Calculated properties

Q: What does DFT-PBEsol give for the point defect La_{Ba} in hexagonal LiBaP (lithium barium phosphide) (P-6m2) (substitution level 1/8)?
A: The substitutional energy is 0.0 eV.

Q: What does DFT-PBEsol give for tetragonal Ca₄CdHg₃Ge₄ (calcium cadmium mercury germanide) (I-42m)?
A: The enthalpy of formation is -0.5 eV/atom.

Task: estimate the DFT-r2SCAN result for P substituting for S (site 2 of 3) in Cd6S5Se (C222) (1 in 10).
Answer: lattice parameter along the a axis 5.881 Å, lattice constant b 18.04 Å, lattice parameter c 5.867 Å, mean distance between the dopant and its 4 nearest neighbours 2.518 Å and relative change in mean atomic volume 0.004 %

Q: What does r²SCAN+D3(BJ) give for a (10-11) slab of rhombohedral Ca-Sn-Bi compound CaSn₂Bi₂ (R-3m) (thickness t = 11.6 Å)?
A: The density of electronic states g(E) within roughly 0.2 eV on either side of the Fermi level is 0.423 states/eV per atom.

Task: estimate the OFR2 result for orthorhombic Mg₄Co₃RhSi₂ (magnesium cobalt rhodium silicide) (Amm2).
Answer: theoretical band-gap energy 0.0 eV

Q: What does DFT-HSE06 give for the point defect Bi_{Te} (site 3 of 4) in triclinic Cd₃Mg₃S₂Te₄ (P1) (substitution level 1/12)?
A: The theoretical largest energy gap near the Fermi level is 1.161 eV and the theoretical highest occupied to lowest unoccupied eigenvalue gap is 0.000 eV.

Q: What does r²SCAN+rVV10 give for a two-dimensional crystal of monoclinic CoCl₃ (cobalt chloride) (C2/m) (2 layers thick) (remark: doubtful)?
A: The reciprocal of the direction-averaged inverse hole effective mass is 3.040 mₑ.

Task: estimate the rev-vdW-DF2 result for monoclinic Bi₄SeS₂Te₃ (Pm).
Answer: volume 31 Å³ per atom